Calculated properties

trigonal CoCuSb2 (space group No. 164) / DFT (r2SCAN) / color coordinate L* 78 / CIELAB red-green coordinate a* 4 / CIE 1976 b* coordinate 5 / C*ab 6
orthorhombic MoGaB (space group No. 63) / DFT (r2SCAN) / color coordinate L* 74 / CIELAB red-green coordinate a* -1 / CIE 1976 b* coordinate -7 / C*ab 7
NbNiSi (space group Pnma) / DFT (r2SCAN) / color coordinate L* 77 / CIELAB red-green coordinate a* -1 / CIE 1976 b* coordinate 1 / C*ab 2
orthorhombic Sc3Ga5 (space group No. 63) / DFT (r2SCAN) / color coordinate L* 78 / CIELAB red-green coordinate a* -1 / CIE 1976 b* coordinate 2 / C*ab 2
cubic Sr3Cu4Ga4 (space group No. 217) / DFT (r2SCAN) / color coordinate L* 83 / CIELAB red-green coordinate a* -7 / CIE 1976 b* coordinate 4 / C*ab 8
monoclinic NaCuTeSe3 (space group No. 11) / r²SCAN+rVV10 / color coordinate L* 74 / CIELAB red-green coordinate a* -1 / CIE 1976 b* coordinate 1 / C*ab 1
cubic YPd4Ge12 (space group No. 204) / DFT (r2SCAN) / color coordinate L* 81 / CIELAB red-green coordinate a* -2 / CIE 1976 b* coordinate -4 / C*ab 4
rhombohedral Ni6Ga8Si (space group No. 148) / DFT (r2SCAN) / color coordinate L* 76 / CIELAB red-green coordinate a* -1 / CIE 1976 b* coordinate 2 / C*ab 2
rhombohedral HgCdTeSe (space group No. 160) / r²SCAN+rVV10 / color coordinate L* 64 / CIELAB red-green coordinate a* -3 / CIE 1976 b* coordinate -1 / C*ab 4
monoclinic Sr3Pt2In3 (space group No. 12) / DFT (r2SCAN) / color coordinate L* 81 / CIELAB red-green coordinate a* -2 / CIE 1976 b* coordinate 8 / C*ab 9
orthorhombic Ba2CaIr (space group No. 71) / r²SCAN+rVV10 / color coordinate L* 69 / CIELAB red-green coordinate a* 5 / CIE 1976 b* coordinate -3 / C*ab 6
ZnGaSn2 (space group R3m) / DFT (r2SCAN) / color coordinate L* 87 / CIELAB red-green coordinate a* 5 / CIE 1976 b* coordinate -2 / C*ab 5
monoclinic Ca3Ag4Al7 (space group No. 12) / DFT (r2SCAN) / color coordinate L* 85 / CIELAB red-green coordinate a* 0.00 / CIE 1976 b* coordinate 0.00 / C*ab 1
tetragonal Hf3Rh2C2 (space group No. 139) / DFT (r2SCAN) / color coordinate L* 74 / CIELAB red-green coordinate a* 1 / CIE 1976 b* coordinate 7 / C*ab 7
trigonal La2Au4ZnBi (space group No. 164) / DFT (r2SCAN) / color coordinate L* 79 / CIELAB red-green coordinate a* -4 / CIE 1976 b* coordinate 7 / C*ab 7
trigonal CuAsTeO6 (space group No. 163) / r²SCAN+U / color coordinate L* 44 / CIELAB red-green coordinate a* 9 / CIE 1976 b* coordinate 2 / C*ab 10